Computed values

crystal	case	functional	remark	result
O_i near the a-HfO2/a-SiO2 interface	1.8 Å into the amorphous HfO2 from interface 2, bonded to 4 Hf at charge +2, bonded to 2 Hf + 1 Si at charge -2	HSE06	one site in one model; includes a wider rearrangement of the stack; the defect moves or rebonds away from this site; not converged with the cell's size; its depth differs with its charge; this method missed its lab check	transition level above valence band of amorphous HfO2 (0/-2) 1.59 eV; transition level below conduction band of amorphous HfO2 (0/-2) 3.96 eV; transition level above valence band of amorphous SiO2 (0/-2) 2.09 eV; transition level below conduction band of amorphous SiO2 (0/-2) 5.39 eV
O_i near the a-HfO2/a-In3GaZn2O8 interface	0.9 Å into the amorphous HfO2 from interface 1, bonded to 2 Hf + 1 O at charge +1, bonded to 1 Hf + 1 In + 1 Zn at charge -2	HSE06	one site in one model; a metastable level; this method missed its lab check	transition level above valence band of amorphous HfO2 (-1/-2) 1.64 eV; transition level below conduction band of amorphous HfO2 (-1/-2) 3.92 eV